Calculated properties

According to HSE, a C dangling bond on a top-layer C_Si antisite back-bonded to three C atoms near the polar-face SiO2/4H-SiC interface (model 4) (0.9 Å into the 4H-SiC from interface 1, the Si face, (0001), of 4H-SiC against SiO2, total charge +1, reaction: C-H + H on an anion → bare C + H2) (remark: one path at one site in one model; the reactants have a lower arrangement; this method missed its lab check) has an energy of the initial state relative to the neutral dangling bond alone, H2 in the gas and a hole at the valence edge of 4H-SiC of -2.40 eV.